PBEsol on HSE06 geometries gives a nearest-neighbor Li<sub>Mg</sub>–N<sub>O</sub> pair in rocksalt MgO (defect charge -1, spin state S = 1/2, local symmetry close to C_4v) an integrated spin density summed over all Li sites of 0.03 electrons, an integrated spin density summed over all Mg sites of 0.04 electrons, an integrated spin density summed over all N sites of 0.73 electrons and an integrated spin density summed over all O sites of 0.20 electrons.